tetragonal Nb₂CoAu (P4/mmm, No. 123) | DFT-r2SCAN | mean atoms-in-molecules (AIM) charge on Nb: 0.82 e | mean atoms-in-molecules (AIM) charge on Co: -0.75 e | mean atoms-in-molecules (AIM) charge on Au: -0.90 e
rhombohedral LaMgAg₄In₂ (R3̄m, No. 166) | DFT-r2SCAN | mean atoms-in-molecules (AIM) charge on La: 1.52 e | mean atoms-in-molecules (AIM) charge on Mg: 1.56 e | mean atoms-in-molecules (AIM) charge on Ag: -0.78 e | mean atoms-in-molecules (AIM) charge on In: 0.02 e
orthorhombic WCo₂Rh (Cmcm, No. 63) | DFT-r2SCAN | mean atoms-in-molecules (AIM) charge on W: 0.87 e | mean atoms-in-molecules (AIM) charge on Co: -0.08 e | mean atoms-in-molecules (AIM) charge on Rh: -0.70 e
monoclinic SrCa₂Ni (C2/m, No. 12) | DFT-r2SCAN | mean atoms-in-molecules (AIM) charge on Ca: 0.99 e | mean atoms-in-molecules (AIM) charge on Ni: -2.12 e
EuPdIn4 (Cmcm) | DFT-r2SCAN | mean atoms-in-molecules (AIM) charge on Eu: 1.27 e | mean atoms-in-molecules (AIM) charge on Pd: -1.01 e | mean atoms-in-molecules (AIM) charge on In: -0.06 e
monoclinic InTe₂ (C2/m, No. 12) | r2SCAN+rVV10 | mean atoms-in-molecules (AIM) charge on In: 0.84 e | mean atoms-in-molecules (AIM) charge on Te: -0.42 e
orthorhombic CsLa₂CuSeS₃ (Cmcm, No. 63) | r2SCAN+rVV10 | mean atoms-in-molecules (AIM) charge on Cs: 0.78 e | mean atoms-in-molecules (AIM) charge on La: 1.88 e | mean atoms-in-molecules (AIM) charge on Cu: 0.41 e | mean atoms-in-molecules (AIM) charge on Se: -1.09 e | mean atoms-in-molecules (AIM) charge on S: -1.29 e
cubic Cs₂KMoF₆ (Fm3̄m, No. 225) | r2SCAN+U | mean atoms-in-molecules (AIM) charge on Cs: 0.92 e | mean atoms-in-molecules (AIM) charge on K: 0.89 e | mean atoms-in-molecules (AIM) charge on Mo: 2.14 e | mean atoms-in-molecules (AIM) charge on F: -0.81 e
monoclinic TaMn₂Pt₈ (C2/m, No. 12) | DFT-r2SCAN | mean atoms-in-molecules (AIM) charge on Ta: 1.87 e | mean atoms-in-molecules (AIM) charge on Mn: 1.03 e | mean atoms-in-molecules (AIM) charge on Pt: -0.49 e
monoclinic NaAgS₅ (P2/c, No. 13) | r2SCAN+rVV10 | mean atoms-in-molecules (AIM) charge on Na: 0.86 e | mean atoms-in-molecules (AIM) charge on Ag: 0.41 e | mean atoms-in-molecules (AIM) charge on S: -0.25 e
cubic Zr₆PtBi (Pm3̄, No. 200) | DFT-r2SCAN | mean atoms-in-molecules (AIM) charge on Zr: 0.69 e | mean atoms-in-molecules (AIM) charge on Pt: -2.63 e | mean atoms-in-molecules (AIM) charge on Bi: -1.53 e
orthorhombic Ti₂NiCu₃ (Fddd, No. 70) | DFT-r2SCAN | mean atoms-in-molecules (AIM) charge on Ti: 1.28 e | mean atoms-in-molecules (AIM) charge on Ni: -0.99 e | mean atoms-in-molecules (AIM) charge on Cu: -0.52 e
monoclinic Pb₅MgTi₂Nb₂O₁₅ (Cm, No. 8) | DFT-r2SCAN | mean atoms-in-molecules (AIM) charge on Pb: 1.43 e | mean atoms-in-molecules (AIM) charge on Mg: 1.77 e | mean atoms-in-molecules (AIM) charge on Ti: 2.31 e | mean atoms-in-molecules (AIM) charge on Nb: 2.81 e | mean atoms-in-molecules (AIM) charge on O: -1.28 e
Ca2PdAu (Fm-3m) | DFT-r2SCAN | mean atoms-in-molecules (AIM) charge on Ca: 1.36 e | mean atoms-in-molecules (AIM) charge on Pd: -1.32 e | mean atoms-in-molecules (AIM) charge on Au: -1.41 e
trigonal Ba₂RhC₂ (P3̄m1, No. 164) | DFT-r2SCAN | mean atoms-in-molecules (AIM) charge on Ba: 1.19 e | mean atoms-in-molecules (AIM) charge on Rh: -0.74 e | mean atoms-in-molecules (AIM) charge on C: -0.82 e
orthorhombic Ca₅Sb₂As (Pnma, No. 62) | r2SCAN+rVV10 | mean atoms-in-molecules (AIM) charge on Ca: 1.34 e | mean atoms-in-molecules (AIM) charge on Sb: -2.12 e | mean atoms-in-molecules (AIM) charge on As: -2.13 e
tetragonal MgFe(SeO₄)₂ (I4̄m2, No. 119) | r2SCAN+U | mean atoms-in-molecules (AIM) charge on Mg: 1.81 e | mean atoms-in-molecules (AIM) charge on Fe: 1.60 e | mean atoms-in-molecules (AIM) charge on Se: 2.98 e | mean atoms-in-molecules (AIM) charge on O: -1.17 e
triclinic NpCoGe (P1̄, No. 2) | DFT-r2SCAN | mean atoms-in-molecules (AIM) charge on Np: 1.20 e | mean atoms-in-molecules (AIM) charge on Co: -0.29 e | mean atoms-in-molecules (AIM) charge on Ge: -0.90 e
monoclinic HfTa₈Nb₂ (C2/m, No. 12) | DFT-r2SCAN | mean atoms-in-molecules (AIM) charge on Hf: 0.90 e | mean atoms-in-molecules (AIM) charge on Ta: -0.14 e | mean atoms-in-molecules (AIM) charge on Nb: 0.13 e
HfPtCu (Cmcm) | DFT-r2SCAN | mean atoms-in-molecules (AIM) charge on Hf: 1.85 e | mean atoms-in-molecules (AIM) charge on Pt: -1.76 e | mean atoms-in-molecules (AIM) charge on Cu: -0.09 e
NaBS4O14 (P21/c) | DFT-r2SCAN | mean atoms-in-molecules (AIM) charge on Na: 0.93 e | mean atoms-in-molecules (AIM) charge on B: 2.45 e | mean atoms-in-molecules (AIM) charge on S: 3.97 e | mean atoms-in-molecules (AIM) charge on O: -1.38 e
tetragonal SrMgInSn₂ (I4̄m2, No. 119) | DFT-r2SCAN | mean atoms-in-molecules (AIM) charge on Sr: 1.41 e | mean atoms-in-molecules (AIM) charge on Mg: 1.50 e | mean atoms-in-molecules (AIM) charge on In: -0.34 e | mean atoms-in-molecules (AIM) charge on Sn: -1.29 e
tetragonal AgMg₂AlTe₄ (I4̄2m, No. 121) | r2SCAN+rVV10 | mean atoms-in-molecules (AIM) charge on Ag: 0.16 e | mean atoms-in-molecules (AIM) charge on Mg: 1.60 e | mean atoms-in-molecules (AIM) charge on Al: 2.02 e | mean atoms-in-molecules (AIM) charge on Te: -1.35 e
orthorhombic Os₂Ge₃ (Pbcn, No. 60) | DFT-r2SCAN | mean atoms-in-molecules (AIM) charge on Os: -0.54 e | mean atoms-in-molecules (AIM) charge on Ge: 0.36 e